DFT results

Compound & Space group & Theory & Result \\
\hline
Sc3Mg2Al & P-3m1 & r²SCAN & average Bader charge of Sc 1.11 e; average Bader charge of Al -3.11 e \\
LiAu3Sn4 & P63mc & r²SCAN & rigidity modulus 22.9 GPa; elastic modulus (E) 62.2 GPa; Poisson's ratio ν 0.36; density ρ 9.71 g/cm^3; K 72.1 GPa; universal anisotropy factor A_U 0.13 \\
Sc3RhInGa2Ge2 & Amm2 & r²SCAN & dip position in the reflection spectrum 560 nm; reflectivity at the bottom of the spectral dip 48 % \\
Y2AsO & R-3m & r²SCAN & bare intraband plasma frequency ħω_p 4.20 eV; lowest principal unscreened plasma frequency 3.73 eV; lowest volume plasmon energy E_p 1.54 eV; interband absorption edge 0.76 eV; width of the transparency window above the plasmon 0.03 eV; opaque-surface solar absorptance α_sol 57 % \\
FrK2Au3Bi2 & R-3m & r²SCAN shifted to the HSE06 gap with spin–orbit coupling & long-wavelength refractive index 3.37; high-frequency dielectric constant 11.4; n(589 nm) 4.03; long-wavelength Δn 0.022; birefringence value (Δn) at λ = 589 nm 0.250; direct absorption onset at α = 1 μm⁻¹ 1.08 eV \\
DyMnB4 & Pbam & r²SCAN & rigidity modulus 196 GPa; elastic modulus (E) 439 GPa; Poisson's ratio ν 0.12; density ρ 7.46 g/cm^3; K 191 GPa; universal anisotropy factor A_U 0.15 \\
Y6AlTe3Se2 & C2/m & r²SCAN+rVV10 & plasma energy 3.19 eV; rms Fermi velocity ⟨v_F²⟩^(1/2) 4.76 ×10⁵ m/s; electrical resistivity times electron MFP 24.8 ×10⁻¹⁶ Ω m²; lowest plasma frequency ω_p 2.27 eV; Drude plasma energy (maximum over directions) 3.63 eV; resistivity scaling figure of merit ρλ for the best axis 19.3 ×10⁻¹⁶ Ω m² \\
Ca2Pd3AuSb4 & P-4m2 & r²SCAN & imaginary part of the interband dielectric function at 0.5 eV 84; imaginary part of the interband dielectric function at 0.75 eV 43; imaginary part of the interband dielectric function at 1 eV 34; imaginary part of the interband dielectric function at 1.25 eV 22; imaginary part of the interband dielectric function at 1.5 eV 13; imaginary part of the interband dielectric function at 2 eV 7.2 \\
Sc5Sn2Bi & I4/mcm & r²SCAN & total magnetic moment per atom 0.28 Bohr magnetons per atom \\
PdNpBr6 & C2/m & r²SCAN+rVV10 & m_e* along c 1.0 m₀; electron effective mass along b 3.9 m₀ \\
LaYCo17 & R3m & r²SCAN & La local moment -0.28 μB; Y local moment -0.28 μB \\
CeGdAs & I4/mmm & r²SCAN & plasma energy 2.92 eV; rms Fermi velocity ⟨v_F²⟩^(1/2) 2.87 ×10⁵ m/s; electrical resistivity times electron MFP 22.6 ×10⁻¹⁶ Ω m²; lowest plasma frequency ω_p 1.25 eV; Drude plasma energy (maximum over directions) 3.46 eV; resistivity scaling figure of merit ρλ for the best axis 16.4 ×10⁻¹⁶ Ω m² \\